La3Mn2PN4 in P4/mmm
functional: r2SCAN
energy of formation: -1.26 eV per atom

ilmenite BiNaO₃
functional: r2SCAN
net moment: 0.00 μB per atom

thallium molybdenum oxide (Tl₂MoO₆) in C2/c, monoclinic
functional: r2SCAN
energy of formation: -1.34 eV per atom

tetragonal NiMo₂B₂
functional: r2SCAN
density: 8.80 g/cm³
energy above competing phases: 65 meV/atom
cohesive energy: 6.10 eV/atom
states at Fermi level: 0.39 per eV per atom
lab value: NiMo2B2 (Immm): density = 8.4 g/cm³